DFT results

1. hexagonal PdMoGe (space group P6̄2m, no. 189): PET-OMAD-S (machine-learned potential) elastic tensor component C44 96.87 GPa, ν_VRH 0.337, longitudinal sound velocity vl (polycrystalline) 5.492 km/s, isotropic aggregate VS 2.724 km/s, Debye temperature from elastic constants 370.3 K
2. TiCrSe2 (space group P-3m1): PET-OMat-S (machine-learned potential) elastic tensor component C44 69.15 GPa, ν_VRH 0.235, longitudinal sound velocity vl (polycrystalline) 4.725 km/s, isotropic aggregate VS 2.782 km/s, Debye temperature from elastic constants 350.6 K
3. rhombohedral MgSiO₃ (space group R32, no. 155): rigid-ion Morse (force field) elastic tensor component C44 46.14 GPa, ν_VRH 0.343, longitudinal sound velocity vl (polycrystalline) 9.271 km/s, isotropic aggregate VS 4.530 km/s, Debye temperature from elastic constants 725.6 K [measured: MgSiO3 (bridgmanite, Pnma): transverse speed of sound 6.69 km/s; MgSiO3 (enstatite, Pbca): Debye temperature 731 K (298 K, from elastic constants, from room-temperature elastic moduli); MgSiO3 (orthorhombic): Poisson's ratio 0.216 (single crystal, 298 K, Hill average from single-crystal elastic constants, Brillouin scattering); MgSiO3 (perovskite, Pnma): longitudinal speed of sound 10.7 km/s (300 K)]
4. trigonal Cd₃STe₂ (space group P3m1, no. 156): PBEsol elastic tensor component C44 12.37 GPa, ν_VRH 0.355, longitudinal sound velocity vl (polycrystalline) 3.416 km/s, isotropic aggregate VS 1.618 km/s, Debye temperature from elastic constants 172.7 K
5. hexagonal CdLuGe (space group P6₃mc, no. 186): PET-MAD-S 1.6 (machine-learned potential) elastic tensor component C44 51.39 GPa, ν_VRH 0.324, longitudinal sound velocity vl (polycrystalline) 3.470 km/s, isotropic aggregate VS 1.769 km/s, Debye temperature from elastic constants 215.1 K
6. tetragonal NiW₂ (space group I4/mmm, no. 139): PET-OMat-S (machine-learned potential) elastic tensor component C44 63.24 GPa, ν_VRH 0.394
7. tetragonal CdBa₃P₂O (space group P4/mmm, no. 123): SevenNet-l3i5 (machine-learned potential) elastic tensor component C44 7.62 GPa, ν_VRH 0.313, longitudinal sound velocity vl (polycrystalline) 3.321 km/s, isotropic aggregate VS 1.733 km/s, Debye temperature from elastic constants 180.5 K
8. tetragonal W₃Ta₂CN₄ (space group I4/mmm, no. 139): PET-MAD-S 1.6 (machine-learned potential) elastic tensor component C44 47.15 GPa
9. trigonal Sn₃CGe₂ (space group P3m1, no. 156): PBE elastic tensor component C44 29.96 GPa
10. rhombohedral GaFeBi₂O₆ (space group R3, no. 146): MACE-MPA-0 (machine-learned potential) elastic tensor component C44 38.53 GPa, ν_VRH 0.305, longitudinal sound velocity vl (polycrystalline) 4.340 km/s, isotropic aggregate VS 2.299 km/s, Debye temperature from elastic constants 326.6 K
11. W (space group Im-3m): PBE elastic tensor component C44 145.3 GPa, ν_VRH 0.288, longitudinal sound velocity vl (polycrystalline) 5.162 km/s, isotropic aggregate VS 2.815 km/s, Debye temperature from elastic constants 370.0 K [measured: C44 160.8 GPa (bcc, 298 K), Poisson's ratio 0.28 (bulk), longitudinal speed of sound 5.22 km/s (ultrasonic), transverse speed of sound 2840 m/s, or 2.84 km/s (bcc), Debye temperature 315 K (bcc, calorimetric)]
12. rhombohedral PbZnSTe (space group R3m, no. 160): PET-OMAD-S (machine-learned potential) elastic tensor component C44 17.66 GPa, ν_VRH 0.386, longitudinal sound velocity vl (polycrystalline) 3.146 km/s, isotropic aggregate VS 1.355 km/s, Debye temperature from elastic constants 158.3 K
13. Hf2TiCN2 (space group P-3m1): SevenNet-0 (machine-learned potential) elastic tensor component C44 160.0 GPa, ν_VRH 0.316, longitudinal sound velocity vl (polycrystalline) 6.626 km/s, isotropic aggregate VS 3.435 km/s, Debye temperature from elastic constants 509.9 K
14. rhombohedral PtCo₃Si₄ (space group R3, no. 146): PET-OMat-S (machine-learned potential) elastic tensor component C44 70.99 GPa, ν_VRH 0.337, longitudinal sound velocity vl (polycrystalline) 6.009 km/s, isotropic aggregate VS 2.978 km/s, Debye temperature from elastic constants 437.0 K
15. tetragonal ZrGeN₂ (space group P4/mmm, no. 123): MACE-MPA-0 (machine-learned potential) elastic tensor component C44 17.02 GPa, ν_VRH 0.354, longitudinal sound velocity vl (polycrystalline) 5.772 km/s, isotropic aggregate VS 2.742 km/s, Debye temperature from elastic constants 398.2 K
16. tetragonal PdPt₃Fe₁₂ (space group I4/mmm, no. 139): MACE-MPA-0 (machine-learned potential) elastic tensor component C44 88.19 GPa, ν_VRH 0.373, longitudinal sound velocity vl (polycrystalline) 4.500 km/s, isotropic aggregate VS 2.022 km/s, Debye temperature from elastic constants 288.4 K